Relaxed structures from a DFT study of MoHCp(CO)3 adsorbed on Mo(110) precovered with 9.1 NH per nm²

They can include metastable forms and reference structures, such as a clean host or a free molecule. Learned potentials proposed many of the starting structures, and made any amorphous part.

A slab (C8H22Mo101N16O3), relaxed in rev-vdW-DF2 with the first 50 atoms held:
150
Lattice="13.6343 0 0 -4.5448 12.8545 0 0 0 25" pbc="T T F"
Mo 0 0 6
Mo 2.727 0 6
Mo 5.454 0 6
Mo 8.181 0 6
Mo 10.907 0 6
Mo -0.909 2.571 6
Mo 1.818 2.571 6
Mo 4.545 2.571 6
Mo 7.272 2.571 6
Mo 9.998 2.571 6
Mo -1.818 5.142 6
Mo 0.909 5.142 6
Mo 3.636 5.142 6
Mo 6.363 5.142 6
Mo 9.089 5.142 6
Mo -2.727 7.713 6
Mo 0 7.713 6
Mo 2.727 7.713 6
Mo 5.454 7.713 6
Mo 8.181 7.713 6
Mo -3.636 10.284 6
Mo -0.909 10.284 6
Mo 1.818 10.284 6
Mo 4.545 10.284 6
Mo 7.272 10.284 6
Mo 0.909 1.286 8.226
Mo 3.636 1.286 8.226
Mo 6.363 1.286 8.226
Mo 9.089 1.286 8.226
Mo 11.816 1.286 8.226
Mo 0 3.856 8.226
Mo 2.727 3.856 8.226
Mo 5.454 3.856 8.226
Mo 8.181 3.856 8.226
Mo 10.907 3.856 8.226
Mo -0.909 6.427 8.226
Mo 1.818 6.427 8.226
Mo 4.545 6.427 8.226
Mo 7.272 6.427 8.226
Mo 9.999 6.427 8.226
Mo -1.818 8.998 8.226
Mo 0.909 8.998 8.226
Mo 3.636 8.998 8.226
Mo 6.363 8.998 8.226
Mo 9.089 8.998 8.226
Mo -2.727 11.569 8.226
Mo 0 11.569 8.226
Mo 2.727 11.569 8.226
Mo 5.454 11.569 8.226
Mo 8.181 11.569 8.226
Mo 2.69 0.007 10.425
Mo 4.452 2.568 10.446
Mo 7.185 2.556 10.44
Mo 9.926 2.576 10.433
Mo 0.094 7.696 10.446
Mo 2.775 7.701 10.439
Mo 5.527 7.73 10.44
Mo -3.619 10.294 10.427
Mo 4.543 10.293 10.431
Mo 7.305 10.307 10.415
Mo 3.621 12.82 10.442
Mo 10.868 0.01 10.467
Mo 13.603 0.001 10.473
Mo 1.731 2.552 10.451
Mo 12.634 2.571 10.463
Mo 0.886 5.133 10.464
Mo 3.639 5.124 10.473
Mo 6.354 5.145 10.463
Mo 9.064 5.175 10.479
Mo 11.807 5.157 10.452
Mo -2.669 7.738 10.453
Mo 8.241 7.751 10.47
Mo -0.876 10.28 10.456
Mo 1.877 10.253 10.469
Mo 0.907 12.824 10.45
Mo 6.275 1.262 12.599
Mo -1.719 8.96 12.604
Mo 6.441 9.146 12.582
Mo 0.061 11.56 12.598
Mo 8.893 1.304 12.684
Mo -0.453 3.831 12.704
Mo 2.289 3.793 12.692
Mo 7.808 3.83 12.662
Mo 10.452 3.833 12.703
Mo 2.185 6.427 12.693
Mo 4.876 6.421 12.663
Mo -0.559 6.491 12.712
Mo 10.352 6.462 12.668
Mo 3.754 8.888 12.675
Mo -2.664 11.6 12.726
Mo 5.51 11.574 12.696
Mo 8.218 11.65 12.665
Mo 3.494 1.226 12.765
Mo 0.731 1.329 12.771
Mo 11.6 1.344 12.79
Mo 5.061 3.696 12.779
Mo 7.629 6.643 12.799
Mo 1.013 9.014 12.792
Mo 9.231 9.108 12.902
Mo 2.79 11.54 12.871
C 6.371 5.214 13.526
N 3.626 5.046 13.747
N 9.034 5.2 13.735
N 11.756 5.166 13.74
N 0.872 5.128 13.764
N 7.553 0.432 13.995
N 4.944 2.021 13.968
N -0.616 2.244 14.039
N 2.164 2.185 14.016
N 10.189 2.238 14.025
N -0.457 8.126 14.002
N 2.348 8.055 13.993
N -2.841 9.966 13.954
N 1.267 10.714 14.022
N -1.199 12.4 13.965
N -4.023 12.476 13.959
N 6.867 12.476 13.959
C 4.892 9.869 14.186
C 7.694 8.181 14.264
O 6.483 4.228 14.41
H 4.594 7.001 14.442
O 4.397 11.076 14.516
H 0.879 5.12 14.795
H 3.627 5.082 14.775
H 9.024 5.144 14.765
H 11.728 5.171 14.771
O 8.763 8.699 14.86
H 7.582 0.433 15.021
H 5.018 2.081 14.989
H 2.125 2.16 15.042
H 2.446 8.106 15.012
H -0.498 8.202 15.026
Mo 5.741 8.187 14.952
H -2.893 9.95 14.979
H 1.19 10.735 15.046
H -1.206 12.37 14.991
H 6.776 12.435 14.981
H -4.112 12.47 14.981
H -0.642 2.225 15.065
H 10.144 2.262 15.051
H 5.845 5.791 16.844
C 5.753 6.873 16.918
H 3.532 7.201 16.877
C 4.534 7.621 16.919
H 7.89 7.559 16.985
C 6.831 7.801 16.993
C 4.863 9.003 16.973
C 6.286 9.116 17.026
H 4.163 9.835 16.956
H 6.855 10.042 17.046

A slab (C8H22Mo101N16O3), relaxed in rev-vdW-DF2 with the first 50 atoms held:
150
Lattice="13.6343 0 0 -4.5448 12.8545 0 0 0 25" pbc="T T F"
Mo 0 0 6
Mo 2.727 0 6
Mo 5.454 0 6
Mo 8.181 0 6
Mo 10.907 0 6
Mo -0.909 2.571 6
Mo 1.818 2.571 6
Mo 4.545 2.571 6
Mo 7.272 2.571 6
Mo 9.998 2.571 6
Mo -1.818 5.142 6
Mo 0.909 5.142 6
Mo 3.636 5.142 6
Mo 6.363 5.142 6
Mo 9.089 5.142 6
Mo -2.727 7.713 6
Mo 0 7.713 6
Mo 2.727 7.713 6
Mo 5.454 7.713 6
Mo 8.181 7.713 6
Mo -3.636 10.284 6
Mo -0.909 10.284 6
Mo 1.818 10.284 6
Mo 4.545 10.284 6
Mo 7.272 10.284 6
Mo 0.909 1.286 8.226
Mo 3.636 1.286 8.226
Mo 6.363 1.286 8.226
Mo 9.089 1.286 8.226
Mo 11.816 1.286 8.226
Mo 0 3.856 8.226
Mo 2.727 3.856 8.226
Mo 5.454 3.856 8.226
Mo 8.181 3.856 8.226
Mo 10.907 3.856 8.226
Mo -0.909 6.427 8.226
Mo 1.818 6.427 8.226
Mo 4.545 6.427 8.226
Mo 7.272 6.427 8.226
Mo 9.999 6.427 8.226
Mo -1.818 8.998 8.226
Mo 0.909 8.998 8.226
Mo 3.636 8.998 8.226
Mo 6.363 8.998 8.226
Mo 9.089 8.998 8.226
Mo -2.727 11.569 8.226
Mo 0 11.569 8.226
Mo 2.727 11.569 8.226
Mo 5.454 11.569 8.226
Mo 8.181 11.569 8.226
Mo 8.233 0.026 10.405
Mo 4.525 2.56 10.448
Mo 6.322 5.134 10.387
Mo 11.789 5.117 10.417
Mo -0.001 7.666 10.353
Mo 8.179 7.737 10.401
Mo 1.888 10.28 10.397
Mo 10.932 -0.001 10.459
Mo -0.908 2.568 10.459
Mo 1.824 2.552 10.456
Mo 7.281 2.586 10.455
Mo 9.997 2.579 10.455
Mo 0.912 5.132 10.455
Mo 3.626 5.127 10.459
Mo 9.087 5.138 10.457
Mo -2.713 7.675 10.461
Mo 2.784 7.668 10.515
Mo 5.453 7.702 10.497
Mo -0.868 10.245 10.484
Mo 4.605 10.229 10.497
Mo -3.587 10.282 10.459
Mo 7.314 10.273 10.466
Mo -4.506 12.847 10.459
Mo -1.783 12.83 10.475
Mo 0.943 12.843 10.466
Mo 7.283 6.383 12.537
Mo 1.041 8.864 12.543
Mo 1.705 6.412 12.647
Mo 9.285 9.004 12.632
Mo 3.013 11.66 12.626
Mo 3.684 1.179 12.747
Mo 6.356 1.155 12.654
Mo 11.855 1.272 12.727
Mo 5.413 3.739 12.652
Mo -0.096 3.751 12.66
Mo 8.058 3.862 12.68
Mo -0.976 6.273 12.659
Mo 9.993 6.493 12.683
Mo -1.546 8.934 12.682
Mo 0.268 11.424 12.738
Mo 8.323 11.544 12.743
Mo 5.614 11.649 12.678
Mo 0.965 1.219 12.756
Mo 9.083 1.365 12.767
Mo 2.656 3.82 12.756
Mo 10.779 3.877 12.785
Mo 4.523 6.284 12.844
Mo 3.593 9.157 12.807
Mo -2.523 11.493 12.765
Mo 6.486 8.991 12.887
N 1.875 10.324 13.797
N 4.023 2.872 13.935
N -0.009 7.666 13.875
N 9.657 10.587 13.937
N 5.017 0.242 13.963
N 2.275 0.29 14
N 13.155 0.346 13.975
N 7.706 0.366 13.971
N 10.41 0.405 13.956
N 1.219 2.94 13.966
N 12.138 2.938 13.951
N 9.333 3.025 14.017
N 2.922 5.507 13.998
N 11.242 5.556 13.993
N -1.186 10.526 13.972
N 6.843 10.714 13.994
C 6.332 5.247 14.084
C 8.012 7.727 14.076
O 6.661 3.981 14.418
O 9.331 7.751 14.397
C 5.108 8.54 14.459
H 4.677 6.719 14.649
H 1.94 10.257 14.821
H -0.003 7.712 14.902
O 4.098 9.133 14.919
H 5.117 0.24 14.984
H 2.333 0.262 15.024
H 7.701 0.302 14.995
H 10.493 0.333 14.976
H 13.21 0.302 14.999
H 1.228 2.884 14.99
H 4.18 2.859 14.95
H 12.257 2.881 14.968
H 9.279 3.022 15.042
H 2.912 5.442 15.021
H 11.257 5.579 15.02
H 9.695 10.432 14.952
H -1.132 10.481 14.996
H 6.894 10.771 15.018
Mo 6.398 7.035 15.13
H 8.606 5.719 16.657
C 7.7 6.276 16.886
H 8.426 8.395 16.915
H 6.133 4.674 16.979
C 6.391 5.728 17.048
C 7.601 7.695 17.016
C 5.49 6.808 17.289
C 6.237 8.02 17.269
H 4.415 6.73 17.437
H 5.823 9.019 17.388

A slab (C8H22Mo101N16O3), relaxed in rev-vdW-DF2 with the first 50 atoms held:
150
Lattice="13.6343 0 0 -4.5448 12.8545 0 0 0 25" pbc="T T F"
Mo 0 0 6
Mo 2.727 0 6
Mo 5.454 0 6
Mo 8.181 0 6
Mo 10.907 0 6
Mo -0.909 2.571 6
Mo 1.818 2.571 6
Mo 4.545 2.571 6
Mo 7.272 2.571 6
Mo 9.998 2.571 6
Mo -1.818 5.142 6
Mo 0.909 5.142 6
Mo 3.636 5.142 6
Mo 6.363 5.142 6
Mo 9.089 5.142 6
Mo -2.727 7.713 6
Mo 0 7.713 6
Mo 2.727 7.713 6
Mo 5.454 7.713 6
Mo 8.181 7.713 6
Mo -3.636 10.284 6
Mo -0.909 10.284 6
Mo 1.818 10.284 6
Mo 4.545 10.284 6
Mo 7.272 10.284 6
Mo 0.909 1.286 8.226
Mo 3.636 1.286 8.226
Mo 6.363 1.286 8.226
Mo 9.089 1.286 8.226
Mo 11.816 1.286 8.226
Mo 0 3.856 8.226
Mo 2.727 3.856 8.226
Mo 5.454 3.856 8.226
Mo 8.181 3.856 8.226
Mo 10.907 3.856 8.226
Mo -0.909 6.427 8.226
Mo 1.818 6.427 8.226
Mo 4.545 6.427 8.226
Mo 7.272 6.427 8.226
Mo 9.999 6.427 8.226
Mo -1.818 8.998 8.226
Mo 0.909 8.998 8.226
Mo 3.636 8.998 8.226
Mo 6.363 8.998 8.226
Mo 9.089 8.998 8.226
Mo -2.727 11.569 8.226
Mo 0 11.569 8.226
Mo 2.727 11.569 8.226
Mo 5.454 11.569 8.226
Mo 8.181 11.569 8.226
Mo -0.829 2.599 10.43
Mo 1.912 2.574 10.403
Mo 4.636 2.593 10.45
Mo 7.342 2.577 10.448
Mo 3.664 5.133 10.411
Mo -1.816 5.158 10.449
Mo 0.922 5.168 10.445
Mo -0.015 7.713 10.421
Mo 5.445 7.717 10.43
Mo 8.166 7.691 10.435
Mo 10.874 7.678 10.427
Mo 7.221 10.3 10.444
Mo 9.93 10.272 10.442
Mo -1.778 12.843 10.422
Mo 6.35 12.847 10.447
Mo 10.073 2.572 10.455
Mo 6.366 5.144 10.494
Mo 9.1 5.137 10.512
Mo 2.71 7.712 10.495
Mo -0.977 10.252 10.454
Mo 1.756 10.265 10.466
Mo 4.471 10.279 10.494
Mo -4.535 12.835 10.488
Mo 0.935 12.849 10.463
Mo 3.666 12.832 10.471
Mo 1.371 1.355 12.635
Mo 12.19 1.364 12.642
Mo 1.753 6.372 12.618
Mo -1.902 8.972 12.583
Mo 6.361 8.983 12.57
Mo 4.053 1.282 12.66
Mo 6.764 1.271 12.656
Mo 9.465 1.377 12.711
Mo 0.116 3.784 12.658
Mo 2.884 3.817 12.739
Mo 8.294 3.862 12.712
Mo 4.415 6.331 12.688
Mo -0.928 6.442 12.731
Mo 7.22 6.447 12.711
Mo 10.014 6.423 12.743
Mo 9.021 8.97 12.737
Mo -0.451 11.51 12.704
Mo 2.331 11.475 12.698
Mo -3.17 11.554 12.723
Mo 7.826 11.594 12.734
Mo 5.667 3.811 12.844
Mo 11.052 3.866 12.762
Mo 0.784 8.956 12.803
Mo 3.616 8.972 12.764
Mo 5.121 11.512 12.835
N 2.709 0.01 13.74
N 8.162 0.012 13.706
N -0.017 0.226 13.676
N 0.92 12.797 13.719
N 10.931 0.085 13.759
N 8.558 5.498 13.918
N 4.238 2.799 13.982
N 12.392 2.93 13.971
N 1.457 2.954 13.961
N 9.607 2.957 14.014
N 2.986 5.441 13.963
N 11.37 5.544 14.024
N 0.504 7.239 14.017
H 3.946 7.568 14.043
N -0.656 9.865 13.995
N 2.222 9.862 14.009
N 9.174 10.551 13.997
C 5.785 5.726 14.2
C 5.015 9.697 14.224
C 7.565 8.08 14.31
H 0.006 0.142 14.702
H 3.616 12.824 14.738
H 2.711 0.056 14.77
H 10.93 0.079 14.79
O 5.906 4.606 14.843
O 8.756 8.165 14.783
H 0.951 12.829 14.75
H 8.643 5.445 14.94
O 5.024 10.803 14.887
H 1.438 2.93 14.987
H 4.329 2.896 15
H 12.482 2.919 14.994
H 9.65 2.993 15.039
H 3.057 5.464 14.986
H 11.379 5.473 15.048
H 0.53 7.221 15.043
Mo 5.688 7.776 14.976
H -0.785 9.776 15.011
H 2.225 9.933 15.034
H 9.185 10.339 15.004
H 4.247 9.597 16.909
H 6.936 9.64 16.928
H 5.656 5.457 16.97
C 5.636 6.543 17
H 3.442 7.011 16.953
H 7.816 7.08 16.978
C 4.472 7.36 16.973
C 6.776 7.393 16.986
C 4.89 8.723 16.956
C 6.315 8.749 16.963

A slab (C8H22Mo101N16O3), relaxed in rev-vdW-DF2 with the first 50 atoms held:
150
Lattice="13.6343 0 0 -4.5448 12.8545 0 0 0 25" pbc="T T F"
Mo 0 0 6
Mo 2.727 0 6
Mo 5.454 0 6
Mo 8.181 0 6
Mo 10.907 0 6
Mo -0.909 2.571 6
Mo 1.818 2.571 6
Mo 4.545 2.571 6
Mo 7.272 2.571 6
Mo 9.998 2.571 6
Mo -1.818 5.142 6
Mo 0.909 5.142 6
Mo 3.636 5.142 6
Mo 6.363 5.142 6
Mo 9.089 5.142 6
Mo -2.727 7.713 6
Mo 0 7.713 6
Mo 2.727 7.713 6
Mo 5.454 7.713 6
Mo 8.181 7.713 6
Mo -3.636 10.284 6
Mo -0.909 10.284 6
Mo 1.818 10.284 6
Mo 4.545 10.284 6
Mo 7.272 10.284 6
Mo 0.909 1.286 8.226
Mo 3.636 1.286 8.226
Mo 6.363 1.286 8.226
Mo 9.089 1.286 8.226
Mo 11.816 1.286 8.226
Mo 0 3.856 8.226
Mo 2.727 3.856 8.226
Mo 5.454 3.856 8.226
Mo 8.181 3.856 8.226
Mo 10.907 3.856 8.226
Mo -0.909 6.427 8.226
Mo 1.818 6.427 8.226
Mo 4.545 6.427 8.226
Mo 7.272 6.427 8.226
Mo 9.999 6.427 8.226
Mo -1.818 8.998 8.226
Mo 0.909 8.998 8.226
Mo 3.636 8.998 8.226
Mo 6.363 8.998 8.226
Mo 9.089 8.998 8.226
Mo -2.727 11.569 8.226
Mo 0 11.569 8.226
Mo 2.727 11.569 8.226
Mo 5.454 11.569 8.226
Mo 8.181 11.569 8.226
Mo 8.239 0.015 10.402
Mo 4.54 2.55 10.444
Mo 6.329 5.131 10.378
Mo 9.092 5.134 10.449
Mo 0.014 7.672 10.397
Mo 8.158 7.741 10.389
Mo 10.885 7.68 10.41
Mo -3.608 10.299 10.439
Mo 0.042 -0.001 10.467
Mo 10.943 0.005 10.462
Mo 1.827 2.546 10.461
Mo -0.899 2.578 10.462
Mo 7.293 2.585 10.452
Mo 10.014 2.587 10.454
Mo -1.817 5.138 10.471
Mo 0.919 5.136 10.479
Mo 3.629 5.129 10.458
Mo 2.774 7.692 10.508
Mo 5.441 7.708 10.485
Mo -0.881 10.241 10.45
Mo 1.865 10.228 10.45
Mo 4.604 10.232 10.498
Mo 7.305 10.279 10.463
Mo -1.775 12.824 10.472
Mo 0.954 12.835 10.451
Mo 7.26 6.38 12.521
Mo 6.388 1.151 12.646
Mo 5.455 3.732 12.646
Mo -1.677 8.919 12.568
Mo 9.252 9.015 12.608
Mo 3.059 11.68 12.631
Mo 3.72 1.146 12.748
Mo 11.905 1.312 12.739
Mo -0.019 3.782 12.741
Mo 2.739 3.751 12.734
Mo 8.089 3.871 12.673
Mo 1.7 6.337 12.711
Mo -1.039 6.393 12.692
Mo 9.932 6.506 12.664
Mo 0.87 8.802 12.655
Mo 0.316 11.439 12.694
Mo 5.637 11.664 12.679
Mo 1.005 1.207 12.766
Mo 9.114 1.377 12.758
Mo 10.816 3.881 12.778
Mo 4.525 6.269 12.818
Mo 3.532 9.11 12.77
Mo -2.482 11.482 12.758
Mo 8.346 11.553 12.751
Mo 6.445 9.002 12.895
N 1.893 10.305 13.722
N 10.445 0.422 13.946
N 4.091 2.828 13.935
N -1.058 10.398 13.904
N 9.691 10.58 13.928
N 5.06 0.213 13.956
N 2.321 0.252 14.01
N 13.188 0.347 13.985
N 7.738 0.392 13.978
N 1.301 2.882 13.98
N 9.36 3.035 14.008
N 12.162 2.96 13.989
N 3 5.434 13.979
N 0.278 5.516 13.954
N 11.149 5.581 13.967
N 6.855 10.718 13.998
C 6.33 5.246 14.087
C 7.947 7.747 14.058
O 6.7 3.988 14.414
O 9.265 7.776 14.374
C 5.035 8.545 14.435
H 4.641 6.756 14.623
H 1.953 10.256 14.749
O 4.008 9.095 14.906
H -1.001 10.341 14.927
H 9.726 10.405 14.939
H 2.382 0.237 15.034
H 5.172 0.202 14.976
H 7.724 0.348 15.003
H 13.247 0.316 15.009
H 10.525 0.355 14.967
H 1.356 2.848 15.005
H 4.236 2.832 14.952
H 12.222 2.907 15.013
H 9.308 3.03 15.033
H 2.999 5.331 14.999
H 0.33 5.427 14.975
H 11.204 5.598 14.991
H 6.904 10.778 15.022
Mo 6.35 7.039 15.115
H 8.633 5.836 16.626
C 7.7 6.344 16.862
H 8.315 8.498 16.889
H 6.219 4.664 16.965
C 6.423 5.73 17.034
C 7.528 7.756 16.994
C 5.468 6.762 17.283
C 6.15 8.011 17.258
H 4.401 6.627 17.438
H 5.686 8.986 17.38

A slab (C8H22Mo101N16O3), relaxed in rev-vdW-DF2 with the first 50 atoms held:
150
Lattice="13.6343 0 0 -4.5448 12.8545 0 0 0 25" pbc="T T F"
Mo 0 0 6
Mo 2.727 0 6
Mo 5.454 0 6
Mo 8.181 0 6
Mo 10.907 0 6
Mo -0.909 2.571 6
Mo 1.818 2.571 6
Mo 4.545 2.571 6
Mo 7.272 2.571 6
Mo 9.998 2.571 6
Mo -1.818 5.142 6
Mo 0.909 5.142 6
Mo 3.636 5.142 6
Mo 6.363 5.142 6
Mo 9.089 5.142 6
Mo -2.727 7.713 6
Mo 0 7.713 6
Mo 2.727 7.713 6
Mo 5.454 7.713 6
Mo 8.181 7.713 6
Mo -3.636 10.284 6
Mo -0.909 10.284 6
Mo 1.818 10.284 6
Mo 4.545 10.284 6
Mo 7.272 10.284 6
Mo 0.909 1.286 8.226
Mo 3.636 1.286 8.226
Mo 6.363 1.286 8.226
Mo 9.089 1.286 8.226
Mo 11.816 1.286 8.226
Mo 0 3.856 8.226
Mo 2.727 3.856 8.226
Mo 5.454 3.856 8.226
Mo 8.181 3.856 8.226
Mo 10.907 3.856 8.226
Mo -0.909 6.427 8.226
Mo 1.818 6.427 8.226
Mo 4.545 6.427 8.226
Mo 7.272 6.427 8.226
Mo 9.999 6.427 8.226
Mo -1.818 8.998 8.226
Mo 0.909 8.998 8.226
Mo 3.636 8.998 8.226
Mo 6.363 8.998 8.226
Mo 9.089 8.998 8.226
Mo -2.727 11.569 8.226
Mo 0 11.569 8.226
Mo 2.727 11.569 8.226
Mo 5.454 11.569 8.226
Mo 8.181 11.569 8.226
Mo 2.695 0.004 10.442
Mo 1.724 2.546 10.405
Mo 9.909 2.579 10.447
Mo 3.63 5.123 10.405
Mo 11.76 5.189 10.443
Mo -2.697 7.745 10.446
Mo 0.045 7.745 10.423
Mo 5.515 7.707 10.414
Mo 8.247 7.727 10.404
Mo -3.616 10.29 10.447
Mo 7.31 10.293 10.387
Mo 10.841 0.004 10.45
Mo 4.47 2.562 10.468
Mo 7.186 2.571 10.497
Mo 12.624 2.601 10.492
Mo 6.338 5.123 10.508
Mo 0.867 5.191 10.454
Mo 9.05 5.16 10.467
Mo 2.772 7.719 10.478
Mo -0.891 10.301 10.467
Mo 1.849 10.277 10.479
Mo 4.563 10.291 10.499
Mo 0.883 12.841 10.459
Mo 9.034 12.849 10.457
Mo 3.598 12.851 10.458
Mo 6.538 8.979 12.476
Mo 2.3 3.755 12.614
Mo 1.931 6.34 12.627
Mo 4.594 6.44 12.606
Mo 8.127 11.691 12.576
Mo 0.7 1.38 12.738
Mo 11.652 1.397 12.71
Mo 10.414 3.88 12.697
Mo -0.348 3.983 12.653
Mo 7.58 6.529 12.663
Mo 10.332 6.512 12.692
Mo -0.703 6.67 12.693
Mo -1.677 9.127 12.665
Mo 5.519 11.542 12.741
Mo -0.018 11.631 12.746
Mo -2.789 11.686 12.73
Mo 3.424 1.304 12.763
Mo 6.16 1.264 12.766
Mo 8.949 1.268 12.764
Mo 4.98 3.797 12.772
Mo 7.722 3.765 12.806
Mo 1.087 9.025 12.789
Mo 3.863 9.013 12.812
Mo 9.229 9.066 12.818
Mo 2.735 11.556 12.777
N -1.814 5.174 13.738
N 9.005 5.204 13.739
N 3.42 5.076 13.769
N -0.628 2.398 13.922
C 6.129 5.666 13.86
N -2.983 10.039 13.93
N -4.211 12.555 13.944
N 7.59 2.13 14.02
N 4.806 2.155 14.014
N 10.329 2.242 13.998
N 2.084 2.262 14.006
N 0.752 7.306 14.018
N -0.289 9.934 13.955
N 2.495 9.88 14.047
N -1.369 12.512 13.994
N 1.406 12.463 14.01
N 4.187 12.475 13.955
H 4.056 7.529 14.064
C 5.395 9.694 14.194
C 7.721 8.089 14.291
O 6.293 4.423 14.362
H 3.461 5.1 14.796
H 9.042 5.226 14.771
H 11.803 5.162 14.769
O 8.819 8.5 14.823
H -0.768 2.45 14.937
Mo 5.871 7.612 14.869
O 5.783 10.695 14.876
H 7.523 2.146 15.044
H 4.795 2.202 15.039
H 2.049 2.289 15.031
H 10.306 2.256 15.025
H 0.743 7.342 15.044
H -3.067 10.025 14.952
H -0.403 10.004 14.973
H 4.226 12.434 14.98
H -1.417 12.536 15.018
H 1.354 12.487 15.036
H -4.291 12.554 14.967
H 2.439 9.986 15.067
H 5.53 5.15 16.625
H 3.497 6.943 16.691
C 5.623 6.226 16.75
H 7.849 6.52 16.85
C 4.557 7.17 16.779
C 6.849 6.947 16.855
C 5.124 8.475 16.91
H 4.579 9.416 16.929
C 6.538 8.341 16.959
H 7.256 9.155 17.015

A slab (C8H22Mo101N16O3), relaxed in rev-vdW-DF2 with the first 50 atoms held:
150
Lattice="13.6343 0 0 -4.5448 12.8545 0 0 0 25" pbc="T T F"
Mo 0 0 6
Mo 2.727 0 6
Mo 5.454 0 6
Mo 8.181 0 6
Mo 10.907 0 6
Mo -0.909 2.571 6
Mo 1.818 2.571 6
Mo 4.545 2.571 6
Mo 7.272 2.571 6
Mo 9.998 2.571 6
Mo -1.818 5.142 6
Mo 0.909 5.142 6
Mo 3.636 5.142 6
Mo 6.363 5.142 6
Mo 9.089 5.142 6
Mo -2.727 7.713 6
Mo 0 7.713 6
Mo 2.727 7.713 6
Mo 5.454 7.713 6
Mo 8.181 7.713 6
Mo -3.636 10.284 6
Mo -0.909 10.284 6
Mo 1.818 10.284 6
Mo 4.545 10.284 6
Mo 7.272 10.284 6
Mo 0.909 1.286 8.226
Mo 3.636 1.286 8.226
Mo 6.363 1.286 8.226
Mo 9.089 1.286 8.226
Mo 11.816 1.286 8.226
Mo 0 3.856 8.226
Mo 2.727 3.856 8.226
Mo 5.454 3.856 8.226
Mo 8.181 3.856 8.226
Mo 10.907 3.856 8.226
Mo -0.909 6.427 8.226
Mo 1.818 6.427 8.226
Mo 4.545 6.427 8.226
Mo 7.272 6.427 8.226
Mo 9.999 6.427 8.226
Mo -1.818 8.998 8.226
Mo 0.909 8.998 8.226
Mo 3.636 8.998 8.226
Mo 6.363 8.998 8.226
Mo 9.089 8.998 8.226
Mo -2.727 11.569 8.226
Mo 0 11.569 8.226
Mo 2.727 11.569 8.226
Mo 5.454 11.569 8.226
Mo 8.181 11.569 8.226
Mo -0.833 2.596 10.44
Mo 1.905 2.56 10.426
Mo 7.35 2.592 10.449
Mo 3.658 5.123 10.407
Mo -1.811 5.163 10.445
Mo 0.923 5.156 10.442
Mo -0.013 7.716 10.417
Mo 5.435 7.712 10.429
Mo 10.88 7.701 10.447
Mo 7.222 10.274 10.419
Mo 9.932 10.252 10.429
Mo -1.808 12.844 10.435
Mo 5.478 0.001 10.459
Mo 4.633 2.593 10.451
Mo 10.08 2.575 10.463
Mo 6.368 5.152 10.497
Mo 9.104 5.151 10.514
Mo 2.708 7.707 10.486
Mo 8.156 7.71 10.461
Mo -0.973 10.262 10.453
Mo 1.756 10.269 10.462
Mo 4.463 10.282 10.488
Mo 3.666 12.842 10.47
Mo 6.351 12.841 10.457
Mo 9.085 12.844 10.452
Mo 6.764 1.294 12.648
Mo 1.747 6.363 12.61
Mo 6.333 9.024 12.563
Mo 7.773 11.585 12.64
Mo 1.345 1.311 12.669
Mo 4.05 1.286 12.66
Mo 12.231 1.332 12.666
Mo 9.477 1.396 12.707
Mo 0.12 3.772 12.671
Mo 2.863 3.804 12.746
Mo 8.297 3.893 12.723
Mo 4.412 6.309 12.672
Mo 10.011 6.432 12.712
Mo -0.927 6.45 12.709
Mo 7.209 6.482 12.731
Mo -1.909 9.039 12.685
Mo -3.132 11.534 12.655
Mo -0.38 11.518 12.672
Mo 2.341 11.495 12.704
Mo 5.666 3.817 12.845
Mo 11.065 3.868 12.765
Mo 0.818 8.957 12.786
Mo 3.605 8.976 12.75
Mo 9.008 8.975 12.849
Mo 5.067 11.529 12.819
N 0.008 0.004 13.711
N 8.16 0.058 13.71
N 10.933 0.058 13.717
N -1.81 12.831 13.716
N 0.932 12.831 13.72
N 8.568 5.553 13.928
N 4.235 2.808 13.981
N 1.451 2.927 13.985
N 12.393 2.917 13.981
N 9.613 2.977 14.016
N 2.974 5.437 13.959
N 11.359 5.559 14.004
N 0.501 7.252 14
H 3.899 7.563 14.008
N -0.544 9.912 13.988
N 2.232 9.882 14.003
N -3.232 9.994 13.971
C 5.762 5.729 14.2
C 4.971 9.715 14.217
C 7.445 8.179 14.346
H 8.161 0.02 14.742
H 10.965 0.012 14.748
H -1.82 12.837 14.746
H 9.081 12.843 14.743
H 5.495 0.003 14.751
O 5.92 4.625 14.858
H 8.673 5.476 14.946
O 8.6 8.402 14.855
O 4.971 10.824 14.875
H 4.332 2.895 15
H 12.484 2.915 15.005
H 1.429 2.952 15.012
H 9.661 3.006 15.042
H 3.041 5.473 14.981
H 11.36 5.501 15.029
H 0.511 7.235 15.027
Mo 5.592 7.776 14.971
H -3.294 9.919 14.993
H -0.665 9.902 15.008
H 2.238 9.945 15.028
H 4.79 5.485 16.804
H 7.332 6.344 16.943
C 5.096 6.523 16.899
H 3.162 7.659 16.853
C 4.248 7.663 16.922
C 6.449 6.976 16.959
C 6.429 8.404 17.038
C 5.072 8.823 17.013
H 4.729 9.854 17.008
H 7.301 9.051 17.078
